DFT results

According to r2SCAN, YCu6Ge2 [P4/mmm] has a modulus of rigidity of 49.4 GPa, a Young's modulus of elasticity of 131 GPa, a Poisson coefficient of 0.32, a ρ_calc of 7.86 g/cm3, a B of 123 GPa and a universal anisotropy index A^U of 1.1. At the GW (G0W0 from r2SCAN) level, KLiTe [P4/nmm] shows a calculated smallest direct band-gap energy Eg,dir of 4.30 eV, a QP renormalization factor Z_VBM of 0.79, a renormalisation factor Z at the conduction-band minimum of 0.82, a calculated Eg^SOC of 4.05 eV and a calculated Eg^dir (with SOC) of 4.05 eV. At the r2SCAN+rVV10 level, RbAgTiTe3 [P21/m] shows an enthalpy of formation of -0.8 eV/atom. At the r2SCAN level, BaGe2P2 [P42mc] shows a modulus of rigidity of 34.7 GPa, a Young's modulus of elasticity of 85.6 GPa, a Poisson coefficient of 0.23, a ρ_calc of 4.57 g/cm3, a B of 53.8 GPa and a universal anisotropy index A^U of 0.21. In experiments on it, the density is 4.6 g/cm³ (single crystal, measured density). According to r2SCAN, Mg2HfCo9 [R-3m] has a saturation magnetization of 1.04 T and a P(EF) of -59 %. At the r2SCAN level, Ba4SrPt [Cmcm] shows a ρ × λ (worst axis) of 109 ×10⁻¹⁶ Ω m² and a transport spin polarization Pt of 13 %. At the r2SCAN level, ordered Sr0.5Ca0.5Si2 [P-3m1] shows a cell volume per atom of 22 Å^3/atom. According to r2SCAN, LaSc2Mg [P4mm] has an absorptive part of the interband relative permittivity at 3 eV of 7.3 and an absorptive part of the interband relative permittivity at 5 eV of 4.8. According to r2SCAN, AgP2HS6 [C2/c] has a first-neighbor distance r(H–S) of 1.66 Å, a first-neighbor distance r(P–S) of 1.94 Å and a first-neighbor distance r(Ag–S) of 2.56 Å. According to r2SCAN+U shifted to the HSE06 gap, α-CoSO4 has an E_onset (direct absorption, α = 1/μm) of 5.02 eV, a calculated E_onset − Eg of 0.16 eV, an E_onset (direct absorption, α = 10/μm) of 5.95 eV, a direct contribution to the absorption coefficient at 589 nm of 0.00 per μm and a theoretical maximum power conversion efficiency of a 0.5 μm thick solar cell from direct absorption of 0.0 %. According to r2SCAN, Mn2RhAu [Pmmm] has a N(EF) of 0.13 per eV per atom. At the r2SCAN level, Ca2YZn2 [P4/mbm] shows a mean Bader charge on calcium atoms of 1.28 e, a mean Bader charge on yttrium atoms of 0.59 e and a mean Bader charge on zinc atoms of -1.58 e. At the r2SCAN level, W2CrFe3 [R-3m] shows a zz component of the W electric-field-gradient tensor in its principal axis system of 2.16 ×10²¹ V/m², a quadrupole asymmetry parameter for tungsten of 0.00, a zz component of the Cr electric-field-gradient tensor in its principal axis system of -0.58 ×10²¹ V/m², a quadrupole asymmetry parameter for chromium of 0.00, a Cr quadrupolar coupling constant CQ (absolute value) of 2.09 MHz and a highest pure quadrupole resonance frequency of chromium of 1.05 MHz. According to r2SCAN, Ni12CuSb3 [P4/mmm] has an intraband plasma frequency of 2.24 eV, a √⟨v_F²⟩ of 2.59 ×10⁵ m/s, a ρλ of 27.9 ×10⁻¹⁶ Ω m², a smallest intraband plasma frequency of 1.77 eV, a largest principal plasma frequency of 2.44 eV and a ρ × λ (best axis) of 22.8 ×10⁻¹⁶ Ω m². According to r2SCAN, Mg2Ni4Si3 [Cmce] has an enthalpy of formation of -0.5 eV/atom. At the r2SCAN level, VPt2Au [P4/mmm] shows an average spin moment per V atom including induced moments of 1.35 μ_B. According to r2SCAN, Zr4ZnGa [P4/mcc] has an average volume of zirconium atoms by Bader partitioning of 19.6 Å³, an average volume of zinc atoms by Bader partitioning of 20.8 Å³ and an average volume of gallium atoms by Bader partitioning of 21.7 Å³. At the r2SCAN+rVV10 level, Cs5Sb8 [P21/c] shows an energy above the convex hull of 2 meV/atom, a cohesive energy of 2.52 eV/atom, a ρ_calc of 4.77 g/cm3 and an energy of formation including the spin-orbit interaction of -0.504 eV/atom. At the r2SCAN level, La2ZnP4 [P-4m2] shows a mean Bader charge on lanthanum atoms of 1.65 e, a mean Bader charge on zinc atoms of 0.51 e and a mean Bader charge on phosphorus atoms of -0.95 e. At the r2SCAN level, CsPdPu2S4 [Cmcm] shows a net magnetization of 1.1 μB/atom. According to r2SCAN, Sr3Ge2Si2 [Immm] has a dNN(Si–Si) of 2.41 Å, a first-neighbor distance r(Ge–Si) of 2.49 Å and a first-neighbor distance r(Sr–Si) of 3.24 Å. According to r2SCAN, MgIn2Sn6 [C2/m] has an intraband plasma frequency of 0.89 eV, a √⟨v_F²⟩ of 4.16 ×10⁵ m/s, a ρλ of 286 ×10⁻¹⁶ Ω m², a smallest intraband plasma frequency of 0.78 eV, a largest principal plasma frequency of 0.96 eV and a ρ × λ (best axis) of 256 ×10⁻¹⁶ Ω m². According to r2SCAN+rVV10, K4Ce3HfSe8 [R-3m] has a modulus of the Ce atomic spin moment with SO coupling of 1.06 μ_B, a modulus of the Hf atomic spin moment with SO coupling of 0.19 μ_B and a net spin magnetisation including spin-orbit coupling of 3.84 μB per formula unit. At the r2SCAN+U level, Ni3V2O8 [Cmce] shows an electron effective mass me* along the a direction of 4.3 m_e, an electron effective mass along [010] of 7.4 m_e and a me*[001] of 9.1 m_e. According to r2SCAN+rVV10, Ca2InSbAs [P21/m] has a real part of the dielectric function at 633 nm of 2.6 and an imaginary part of the relative permittivity at 633 nm of 7.2. At the r2SCAN level, MnNiZn [Imm2] shows an absorptive part of the interband relative permittivity at 3 eV of 16 and an absorptive part of the interband relative permittivity at 5 eV of 6.7. At the r2SCAN level, Sc2PdAl3 [P63/mmc] shows a small-sphere absorption in water over the 400–700 nm range of 19 μm²/μm³ and a small-sphere absorption in water over the 700–1350 nm range of 5.6 μm²/μm³. At the r2SCAN+rVV10 shifted to the HSE06 gap level, K5AuO2I2 [Pbam] shows an index of refraction for a-polarized light (589 nm) of 1.88, a refractive index n along [010] at λ = 589 nm of 1.89 and a n (E ∥ c, λ = 589 nm) of 1.84. At the r2SCAN level, trigonal Cr5S6 (remark: metallic, and in good metals electrons carry most of the heat) shows a Pugh's ratio B/G of 3.17, a longitudinal sound velocity vL of 5.34 km s⁻¹, a vt of 2.52 km s⁻¹, a Debye sound velocity vD of 2.83 km s⁻¹, a Debye temperature TD of 330 K and a minimum phonon thermal conductivity of 0.89 W/mK. According to r2SCAN+rVV10, BaYb2Se4 [Pnma] has a Ba 5d contribution to N(EF) in states per eV per Ba atom of 0.056, an Yb 5d contribution to N(EF) in states per eV per Yb atom of 0.050, an Yb 4f contribution to N(EF) in states per eV per Yb atom of 2.24 and a Se 4p contribution to N(EF) in states per eV per Se atom of 0.47. According to r2SCAN+rVV10, Eu(H2PO4)2 [P1] has an onset of opposite-spin states below the top of the valence band of 5.48 eV and an opposite-spin CBM relative to the overall CBM of 0.14 eV. At the r2SCAN level, CaGaGe [Pnma] shows a reflectance (λ = 450 nm) of 54 %, a reflectance (λ = 550 nm) of 51 %, a reflectance (λ = 633 nm) of 51 % and a reflectance (λ = 650 nm) of 50 %.